- single Mo adatom on Ru(0001) with 0.25 ML Pd substituted into the top layer: r²SCAN+rVV10 (remark: the added element's arrangement is assumed) adatom–Ru bond length (shortest) at the most stable site 2.33 Å, perpendicular height over the clean surface's highest atom, in the most favorable site 1.49 Å, Bader charge q in the most favorable site 0.53 e, abs(ms) of the adatom from Hirshfeld partitioning, lowest-energy adsorption site 0.00 Bohr magnetons
- isolated Cu adatom on a pseudomorphic Ru monolayer on Ta(110): PBEsol (remark: the clean slab's structure differs between functionals; the added element's arrangement is assumed) adatom–Ru bond length (shortest) at the most stable site 2.40 Å, perpendicular height over the clean surface's highest atom, in the most favorable site 1.12 Å, Bader charge q in the most favorable site -0.12 e, abs(ms) of the adatom from Hirshfeld partitioning, lowest-energy adsorption site 0.00 Bohr magnetons